rutile SnO2 (P42/mnm), Zn on Sn's site, charge 0, spin 1, about C2v symmetry, nucleus: Sn with 6 O at 2.05 to 2.08 Å, 4.8 Å from the atom with the most spin, mean of 4 alike; r2SCAN on HSE06 geometries (remark: a lower, rearranged state exists; the isotropic part lacks core polarization); isotropic ¹¹⁹Sn hyperfine coupling a: 11.1 MHz; axial ¹¹⁹Sn hyperfine coupling b (A∥ = a + 2b): -0.34 MHz
alpha-quartz SiO2 (P3_221), pair made of a substitutional Sn impurity at the Si site and a substitutional Zr impurity at the Si site, charge +1, spin 1/2, about C1 symmetry, nucleus: Sn with 4 O at 1.90 to 2.01 Å, part of the defect, 2.01 Å from the atom with the most spin; r2SCAN on HSE06 geometries (remark: the isotropic part lacks core polarization); isotropic ¹¹⁹Sn hyperfine coupling a: 458 MHz; axial ¹¹⁹Sn hyperfine coupling b (A∥ = a + 2b): 12.7 MHz
GaN, pair made of a substitutional Mn impurity at the Ga site and a substitutional Sn impurity at the Ga site, charge +1, spin 2, about C1 symmetry, nucleus: Sn with 4 N at 2.02 to 2.05 Å, part of the defect, 3.27 Å from the atom with the most spin; HSE06 (remark: the isotropic part lacks core polarization); isotropic ¹¹⁹Sn hyperfine coupling a: -32.9 MHz; axial ¹¹⁹Sn hyperfine coupling b (A∥ = a + 2b): -1.66 MHz
monoclinic HfO2 (P2_1/c), pair made of a substitutional Sn impurity at the Hf site and an interstitial Cu atom, charge 0, spin 1/2, about C1 symmetry, nucleus: Sn with 5 O at 2.03 to 2.21 Å and 1 Cu at 2.45 Å, part of the defect and with the most spin; HSE06 (remark: this charge is never the stable one; the isotropic part lacks core polarization); isotropic ¹¹⁹Sn hyperfine coupling a: -20372 MHz; axial ¹¹⁹Sn hyperfine coupling b (A∥ = a + 2b): -129 MHz